At the HSE06 (partly with r²SCAN force constants) + T-matrix level, a lanthanum dopant on a gallium site in ZnInGaO4 in R3m (ordered model, neutral) (remark: not checked against measurements; the real, disordered material conducts heat much less well) shows a lowest-lying phonon scattering resonance frequency, phase-shift derived, sharp or broad of 2.0 THz.